We ran transition-state theory on r2SCAN+rVV10 on the reaction SiH2Cl2(g) → SiHCl2* + H* (dissociative adsorption) at the two atoms of one dimer (bare Ge and bare Ge) on otherwise hydrogen-terminated Ge(001) 2x1 surface (slab model with a 2.56 nm² lateral cell) (remark: this method missed its lab check on barriers) and found that its base-10 logarithm of the per-site rate (s⁻¹, per free site) of barrier crossing from the gas at 1 Torr and 300 °C is 0.4, its base-10 logarithm of the per-site rate (s⁻¹, per free site) of barrier crossing from the gas at 1 Torr and 400 °C is 0.6, its base-10 logarithm of the per-site rate (s⁻¹, per free site) of barrier crossing from the gas at 1 Torr and 500 °C is 0.7, its log10(k/s⁻¹) from the adsorbed state at 300 °C is 7.9, its log10(k/s⁻¹) from the adsorbed state at 400 °C is 8.5 and its log10(k/s⁻¹) from the adsorbed state at 500 °C is 8.9.
When the reaction H2(g) → H* + H* (dissociative adsorption) at the two atoms of one dimer (bare As and bare As) on clean GaAs(001)-β2(2×4) (the dimer is a top one, 2.55 nm² cell) is calculated with transition-state theory on HSE06-D3(BJ)//r2SCAN+rVV10 (remark: r2SCAN+rVV10 missed its lab check on barriers), the base-10 logarithm of the per-site rate (s⁻¹, per free site) of barrier crossing from the gas at 1 Torr and 400 °C is -14.3, the base-10 logarithm of the per-site rate (s⁻¹, per free site) of barrier crossing from the gas at 1 Torr and 550 °C is -10.8 and the base-10 logarithm of the per-site rate (s⁻¹, per free site) of barrier crossing from the gas at 1 Torr and 700 °C is -8.4.